Calculated properties

hydroxylated monoclinic ZrO2(-111), with 4.5 bridging OH per nm², surface Zr atom (bonded to 6 O, and to Cl of the adsorbate; 1.6 Å below the adsorbate-free surface's top heavy atom) beside intact adsorbed SiMe3Cl, coverage 0.75 per nm² by r2SCAN on r2SCAN+rVV10 geometries (remark: at best metastable, as a reacted form is lower) => Bader charge of Zr (ground state) 2.63 e, Bader charge of Zr (with the core hole, counting its charge) 2.68 e